[r²SCAN ΔSCF on r²SCAN+rVV10 geometries] bare, unpassivated (111) Cu2O, surface Cu atom (bonded to 2 O, and to C and Mo of the adsorbate; 0.8 Å below the adsorbate-free surface's top heavy atom) beside intact adsorbed Mo(CO)6, adsorbed at a surface density of 0.81 × 10¹⁴ per cm² (remark: its lab check passed, but had no case like this; another termination may be more stable; the surface is metastable, as it has a lower form; partly dissociated, with a bond stretched by over 18%; includes a rearrangement of the slab; its calibration, in a metal, may not carry over; a bond of the surface opens; less sure for a transition metal in a compound): Cu 2p3/2 binding energy (referenced to the vacuum level of the adsorbate-free surface, calibrated to one measured line) = 937.53 eV
[RPBE//rev-vdW-DF2] the reaction Rh(MeCp)(chd)* → Rh(MeCp)* + chd* on Rh(100), chd: 1,3-cyclohexadiene (remark: this method puts whole depositions too far uphill; an adsorbed state has a lower form, perhaps behind a barrier; a ligand is bound by another atom than usual; an adsorbate's ring lies on the surface, and has nearly left its metal): ΔEr (each adsorbed species calculated separately) = -1.64 eV
[DFT (r2SCAN)] amorphous InGaO_x (In/Ga = 2/1), nearest metal to an H on metal at an O vacancy holding two H (charge 0) (remark: such values missed their lab check; a learned potential made the glass; some sites aren't minima in HSE06; some sites include a lasting rearrangement of the glass): ⁷¹Ga nuclear quadrupole coupling constant C_Q (mean absolute value, 9 sites with Ga in that position) = 18.5 MHz, minimum absolute ⁷¹Ga quadrupolar coupling constant C_Q among 9 sites where that atom is Ga = 6.9 MHz, maximum absolute ⁷¹Ga quadrupolar coupling constant C_Q among 9 sites where that atom is Ga = 35.3 MHz, standard deviation (1σ) of the magnitude of the ⁷¹Ga quadrupolar coupling constant C_Q over 9 sites where that atom is Ga = 9.0 MHz, average magnitude of ⁷¹Ga C_Q in GaO_3H_1 environments (5 sites) = 18.0 MHz, average magnitude of ⁷¹Ga C_Q in GaO_4H_1 environments (4 sites) = 19.3 MHz
[DFT (r2SCAN)] amorphous InZnO_x (In/Zn = 5/1), In atom (bonded to 6 O; 2.67 Å from the defect) at interstitial H (charge +1; as a hydroxyl; nearest metals In at 2.6 Å, In at 2.7 Å, In at 2.8 Å, In at 2.9 Å and In at 3.1 Å) (remark: such values missed their lab check, which had only other elements; a learned potential made the glass): ¹¹⁵In nuclear quadrupole coupling constant (C_Q) = -83 MHz, electric field gradient asymmetry parameter = 0.53